First-principles data

compound & theory & remark & distance to the nearest Cu atom (at the step's foot) [Å] & Bader charge (at the step's foot) [e] & magnitude of its Hirshfeld spin moment (at the step's foot) [μB] \\
\hline
isolated Ir adatom on Cu(111) at an A step (square microfacet) & r²SCAN+rVV10 & the adatom is metastable, as it's lower once it enters or rearranges the surface & 2.42 & -0.52 & 0.00 \\